{"formula": "Sn2Pb2Si4C5Ge3", "sg": "Pm", "xc": "r2SCAN+SOC", "remark": "doubtful: it includes the strain energy of another functional's geometry", "Sn4Si4C5Ge3–Pb4Si4C5Ge3 mixing energy (Pm endmembers as reference) [meV atom⁻¹]": -14.05}